Calculated properties

r²SCAN predicts that tetragonal CuAl3As2Se2 (P-4m2) has an explicit (electron-phonon) part of the temperature derivative of the energy gap at 300 K of -0.27 meV/K, an electron-phonon zero-point renormalization of the band gap (fixed lattice) of -68 meV and an electron-phonon renormalization of the band gap at 300 K (fixed lattice) of -118 meV.

r²SCAN predicts that tetragonal MgGa2SiN4 (I-42m) has a thermal expansion contribution to the band gap temperature coefficient at 300 K of -0.10 meV/K, a lattice expansion contribution to the zero-point renormalization of the band gap of -65 meV and a thermal expansion contribution to the band gap renormalization at 300 K (including zero-point expansion) of -77 meV.

r²SCAN gives orthorhombic Cu2CdSiSe4 (Pmn2_1) a thermal expansion contribution to the band gap temperature coefficient at 300 K of -0.14 meV/K, a lattice expansion contribution to the zero-point renormalization of the band gap of -22 meV and a thermal expansion contribution to the band gap renormalization at 300 K (including zero-point expansion) of -48 meV.

r²SCAN predicts that tetragonal In2AsP (I-42d) has a slope of Eg(T) at T = 300 K of -0.29 meV/K, an energy gap shift due to zero-point motion of -53 meV, a band gap renormalization at 300 K of -111 meV, a temperature-induced bandgap shift from 0 K to 300 K of -58 meV and an average electronic contribution to the dielectric constant of 11.00.

r²SCAN predicts that Sc2GeTe4 (C2/m) has a thermal expansion contribution to the band gap temperature coefficient at 300 K of 0.10 meV/K, a lattice expansion contribution to the zero-point renormalization of the band gap of 9 meV and a thermal expansion contribution to the band gap renormalization at 300 K (including zero-point expansion) of 31 meV.

r²SCAN predicts that monoclinic AgCdGaTe3 (Cm) has a slope of Eg(T) at T = 300 K of -0.14 meV/K, an energy gap shift due to zero-point motion of -29 meV, a band gap renormalization at 300 K of -58 meV, a temperature-induced bandgap shift from 0 K to 300 K of -29 meV and an average electronic contribution to the dielectric constant of 9.70.

r²SCAN gives chalcopyrite-ordered Ga2SbAs an explicit (electron-phonon) part of the temperature derivative of the energy gap at 300 K of -0.21 meV/K, an electron-phonon zero-point renormalization of the band gap (fixed lattice) of -24 meV and an electron-phonon renormalization of the band gap at 300 K (fixed lattice) of -71 meV.

r²SCAN predicts that rhombohedral GaAlP2 (R3m) has a thermal expansion contribution to the band gap temperature coefficient at 300 K of 0.01 meV/K, a lattice expansion contribution to the zero-point renormalization of the band gap of 6 meV and a thermal expansion contribution to the band gap renormalization at 300 K (including zero-point expansion) of 7 meV.

r²SCAN predicts that CaIrO3-type MgSiO3 has an explicit (electron-phonon) part of the temperature derivative of the energy gap at 300 K of -0.67 meV/K, an electron-phonon zero-point renormalization of the band gap (fixed lattice) of -780 meV and an electron-phonon renormalization of the band gap at 300 K (fixed lattice) of -871 meV.

r²SCAN predicts that orthorhombic Mg2SiSe4 (Pnma) has a slope of Eg(T) at T = 300 K of -0.52 meV/K, an energy gap shift due to zero-point motion of -139 meV, a band gap renormalization at 300 K of -234 meV, a temperature-induced bandgap shift from 0 K to 300 K of -95 meV and an average electronic contribution to the dielectric constant of 5.50.

r²SCAN predicts that tetragonal CuCd2GaSe4 (I-42m) has a thermal expansion contribution to the band gap temperature coefficient at 300 K of -0.09 meV/K, a lattice expansion contribution to the zero-point renormalization of the band gap of -15 meV and a thermal expansion contribution to the band gap renormalization at 300 K (including zero-point expansion) of -31 meV.

r²SCAN predicts that NbO(PO4) (P4/n) has an explicit (electron-phonon) part of the temperature derivative of the energy gap at 300 K of -0.68 meV/K, an electron-phonon zero-point renormalization of the band gap (fixed lattice) of -662 meV and an electron-phonon renormalization of the band gap at 300 K (fixed lattice) of -773 meV.